Calculated properties

When aqueous HF-assisted peracetic acid oxidation of the Si-Si bond of SiH2F-SiH3, a cluster model for silicon (3 further explicit waters, etchant at 1 mol/L, its parts already together, multistep oxidation) is calculated with LC-ωPBE-D3(BJ)/SMD//B3LYP-D4 (remark: this method missed its lab check; the change with temperature is unreliable), the log10 of the reaction rate per bond in 1/s from the Eyring equation at 80 °C with the preassociated etchant complex at 1 M is -2.3.

When interstitial O near the interface of amorphous HfO2 on amorphous In2O3 (2.4 Å into the amorphous HfO2 from interface 1, bonded to 1 Hf + 2 O at charge +2, bonded to 2 Hf + 2 In at charge -2) is calculated with HSE06 (remark: one site in one model; the defect moves or rebonds away from this site), the net spin magnetic moment in charge state -2 is 0.00 μB, the nearest-neighbour distance of the O atom (O–In), q = -2 is 2.094 Å and the IAO partial charge on O (charge state -2) is -0.82 e.

When the band of the N-H stretch of weakly hydrogen-bonded NH bonded to two Si (one mode per cell) at the reacting site after the step N-H* + SiHCl3 → N-SiHCl2* + HCl on β-Si3N4(0001) with 6.0 NH2 and 6.0 NH per nm² (1.5 nm² cell) is calculated with PBEsol (remark: such values missed their lab check in r2SCAN+rVV10; the product may have lower forms), the ω_harm is 3325 cm-1.

When Pt on B's site in BN (F-43m) is calculated with r2SCAN with HSE06 band edges (remark: such peaks were too low in GaN), the PL band maximum ħω_max for radiative capture of a VBM hole in charge state -1 is 3.28 eV.

We ran r2SCAN+rVV10 on Ca/Mo co-substituted Pca2₁ ZrO2 (Ca on 6.25% of cation sites, Mo on 6.25% of cation sites) (stress-free, one quasi-random Zr28Ca2Mo2O64 cell) and found that its ECN of O is 3.2 and its mean interatomic distance from O to its bonded neighbors is 2.124 Å.

We ran ωB97M-V/C-PCM//B3LYP-D4 on the reaction of HF with SiF3–OSiH3 (model compound for SiO2) that cleaves the Si–O linkage in aqueous solution (4 further explicit waters, etchant at 1 mol/L, associative path) (remark: this method missed its lab check; no saddle was found, so a constrained structure stands in for it) and found that its G(TS1) − G(separated reactants) for Si–F bond formation with H transfer at 25 °C is 35.2 kJ/mol.

We ran ωB97M-V/C-PCM//B3LYP-D4 on the aqueous cleavage of the Si-Ge bond of SiH-Ge at a corner of a ten-atom cage cut from silicon and capped with H, as on a (111) face, with Si elsewhere (a cluster model of SiGe) by F⁻ (3 further explicit waters, etchant at 1 mol/L, associative path) (remark: this method missed its lab check) and found that its ΔG of the product complex vs. separated reactants (25 °C) is 10.2 kJ/mol.

We ran LAK on r2SCAN geometries on an In atom (bonded to 4 O; to 5 O without the defect; 2.33 Å from the defect) at an O vacancy (charge +2; the missing O was bonded to 3 In and 1 Ga; nearest metals Ga at 2.0 Å, In at 2.3 Å, In at 2.7 Å, In at 2.8 Å and In at 3.1 Å) in amorphous oxide of In and Ga in the atomic ratio 3:1 (remark: such values missed their lab check, which had only other elements; a learned potential made the glass) and found that its ¹¹⁵In nuclear quadrupole coupling constant (C_Q) is 241 MHz.